Crystal  Case  Method  Remark  Energy relative to bulk rutile (P42/mnm) and isolated HF at 0 K [meV per cation]  Energy of the parent bulk crystal relative to bulk rutile (P42/mnm) [meV per cation]
anatase TiO2 (001) (bulk I41/amd, free-standing slab, 6 cation layers)  2×2 supercell, 3 HF adsorbed on each surface per 57 Å² cell  r2SCAN+rVV10  not checked against measurements; these methods wrongly put other TiO2 phases below rutile  -68.7  -4.3